DFT results

| Formula | Case | Method | Remark | C 1s core ionization energy (relative to the vacuum level of the surface with no adsorbate, calibrated using one experimental peak) [eV] |
|---|---|---|---|---|
| α-cristobalite SiO2(101) with 4.9 Q³ silanols/nm² | C atom (in C7H9O3Ru; bonded to 2 H and 2 C) of the adsorbed product of the step O-Ru(EtCp)* + O3 → O-Ru(EtCpO3)* (earlier: Ru(EtCp)(dmpd) binds at O-H and loses dmpd as Hdmpd; dmpd = 2,4-dimethylpentadienyl), 0.61 nm⁻² coverage | HSE06 ΔSCF on r²SCAN+rVV10 geometries | its lab check passed, but had no case like this; the product may have lower forms | 290.44 |